When an O atom (bonded to 4 Zn; 2.46 Å from the defect) at an O vacancy holding one H (charge -1; as H on metal; the missing O was bonded to 1 Ga and 3 Zn; nearest metals Ga at 1.6 Å, Zn at 1.7 Å, Zn at 2.1 Å, Zn at 2.2 Å and Zn at 3.0 Å) in a-GaZnO (Ga:Zn = 1:5) is calculated with HSE06 on r²SCAN geometries (remark: such values missed their lab check; a learned potential made the glass; it may ionize in a larger cell; metals trap two of the electrons, and in HSE06 such forms are almost never as stable as charge +1), the quadrupole coupling C_Q of ¹⁷O is 2.39 MHz. We ran HSE06 on r²SCAN geometries on an O atom (bonded to 1 In, 1 Ga and 1 Zn; 2.97 Å from the defect) at an O vacancy holding one H (charge -1; as H on metal; the missing O was bonded to 2 In, 1 Ga and 1 Zn; nearest metals Ga at 2.1 Å, In at 2.2 Å, Zn at 2.2 Å, In at 2.4 Å and Zn at 3.2 Å) in non-crystalline In–Ga–Zn oxide with [In]:[Ga]:[Zn] = 1:3:2 (remark: such values missed their lab check; a learned potential made the glass; it may ionize in a larger cell; metals trap two of the electrons, and in HSE06 such forms are almost never as stable as charge +1) and found that its quadrupole coupling C_Q of ¹⁷O is 4.65 MHz. We ran DFT-r2SCAN on an In atom (bonded to 6 O; 3.86 Å from the defect) at an O vacancy (charge 0; the missing O was bonded to 1 In, 1 Ga and 1 Zn; nearest metals Zn at 1.5 Å, In at 1.6 Å, Ga at 2.6 Å, Ga at 3.3 Å and In at 3.7 Å) in a-InGaZnO4 obtained at a quenching rate of 3 K ps⁻¹ (remark: not checked against measurements; a learned potential made the glass; with the core hole its sign may differ) and found that its initial-state In 1s binding-energy shift (relative to its element's mean in the defect-free film) is -0.20 eV and its initial-state In 1s binding-energy shift (relative to the same atom without the defect) is -0.04 eV. When interstitial Ni in HfSiO4 (I41/amd) is calculated with DFT-HSE06 (remark: a lower state may be missing; less sure for a partly filled d or f shell; the host's gap may be too narrow; this method missed its lab check), the transition level above valence band (+2/+1) is 3.41 eV, the transition level below conduction band (+2/+1) is 3.83 eV, the transition level above valence band (+1/0) is 5.12 eV, the transition level below conduction band (+1/0) is 2.13 eV, the transition level above valence band (0/-2) is 6.06 eV and the transition level below conduction band (0/-2) is 1.18 eV. When an O atom (bonded to 2 In and 2 Ga at 1.88 to 2.58 Å) in non-crystalline In–Ga–Zn oxide with [In]:[Ga]:[Zn] = 1:4:1 (sample 7, generated by quenching, no defect introduced) is calculated with r²SCAN with semicore states (remark: such values missed their lab check; a learned potential made the glass), the quadrupole coupling C_Q of ¹⁷O is 4.58 MHz. We ran HSE06 ΔSCF on r²SCAN+rVV10 geometries on an F atom (bonded to W; accepting 2 H bonds from O) of intact adsorbed WF6 on Si3N4(0001) (β phase, OH: 6.0 nm⁻², NH: 6.0 nm⁻²) (areal coverage of 0.67 per square nanometer) (remark: not checked against measurements; the surface is metastable, as it has a lower form; a bond of the surface opens) and found that its core-level F 1s binding-energy shift (relative to F bonded to W in gaseous WF6) is -3.17 eV. When the reaction Ni(Cp)* + H* → Ni* + CpH* on Al-terminated Ni2Al3(10-11) is calculated with harmonic transition-state theory on optB88-vdW//rev-vdW-DF2 (remark: the same calculation in rev-vdW-DF2 missed its lab check on barriers; the saddle is only one stage's, and another may be higher; DFT didn't follow the whole path), the log10 of the forward rate constant in s⁻¹ (200 °C, per site at unit coverages) is -12.8, the log10 of the forward rate constant in s⁻¹ (300 °C, per site at unit coverages) is -8.7, the log10 of the forward rate constant in s⁻¹ (400 °C, per site at unit coverages) is -5.9 and the log10 of the backward rate constant in s⁻¹ (300 °C, per site at unit coverages) is 0.2. When the etch reaction Fe(s) + 2 HCl(g) + NH3(g) → FeCl2(NH3)(g) + H2(g) of Fe(s) (Im-3m) is calculated with RPBE//r²SCAN+rVV10 (remark: only r2SCAN+rVV10 has a lab check's verdict), the overall reaction energy per atom removed is -0.47 eV.